Simulation summary

GGA-PBEsol predicts that ordered Hf0.5Zr1.5Pd3Ag (space group I4mm, tetragonal) has a density of states N(E) averaged over approximately E_F ± 0.4 eV of 0.443 states/eV per atom, a highest Γ-point phonon frequency of the simulation cell of 206.7 cm-1 and an alloy formation enthalpy from the P4mm parent compounds Hf2Pd3Ag and Zr2Pd3Ag of -0.745 meV/atom.
AM05 gives HfV3Ru4 (space group P4/mmm) a total magnetic moment per atom of 0.2 μB per atom.
r²SCAN predicts that LaHf2Zn3In6 (space group C2/m) has a volume per atom of 21 A^3/atom.
GGA-PBEsol predicts that BaSF6 (space group C2) (remark: doubtful) has a unit-cell edge length a of 6.802 angstrom, a b of 6.557 angstrom and a c lattice constant of 6.227 angstrom.
HSEsol predicts that Pd7Sb (space group Fm-3m, cubic) has a frequency of the lowest Γ-point optical mode (negative values denote imaginary frequencies) of 20.44 cm-1.
PET-OMat-S (machine-learned potential) gives Rb2ThCl4IBr (space group Cm, monoclinic) (keeping the Cs2ThCl4IBr lattice) a frequency of the lowest Γ-point optical mode (negative values denote imaginary frequencies) of 11.06 cm-1.
PET-OMat-S (machine-learned potential) gives BaCdCu2P2 (space group P-3m1) a frequency of the lowest Γ-point optical mode (negative values denote imaginary frequencies) of 71.52 cm-1.
GGA-PBEsol predicts that Sc6O (space group P-31m) (-4.5% uniaxial strain along [0001]) has a frequency of the lowest Γ-point optical mode (negative values denote imaginary frequencies) of 164.2 cm-1.
r²SCAN gives Ag2CuSbTe4 (space group I-42m, tetragonal) a density of states N(E) averaged over approximately E_F ± 0.2 eV of 0.354 states/eV per atom.
HSE06 predicts that AuNiS2 (space group R-3m, rhombohedral) has a volume per atom of 17 A^3/atom.
GGA-PBEsol gives ordered K2Si0.5Ge0.5P2 (space group I222, orthorhombic) (-2% uniaxial deformation along [001]) a calculated bandgap energy of 1.0 eV.
LDA gives Pb2HfSnO6 (space group R3) (remark: doubtful: it includes the strain energy of another functional's geometry) a ΔE_f of -2.2 eV per atom.
SevenNet-0+D3(BJ) (machine-learned potential) gives SiAsH (space group P3m1, trigonal) a volume per atom of 19 A^3/atom.
EAM (force field) predicts that Zr4Al (space group I4/m, tetragonal) has a volume per atom of 23 A^3/atom.
r²SCAN predicts that ZnWN2 (space group P6_3/mmc, hexagonal) has a unit-cell edge length a of 2.910 angstrom, a c lattice constant of 10.79 angstrom, a ρ of 11.63 g/cc, an average nearest-neighbour interatomic distance of 2.140 angstrom, a minimum distance from N to its nearest neighbors of 2.126 angstrom and a maximum first-shell N–neighbour separation r_max of 2.184 angstrom.
LDA gives Ba3OTe2 (space group P-3m1, trigonal) a calculated bandgap energy of 1.1 eV.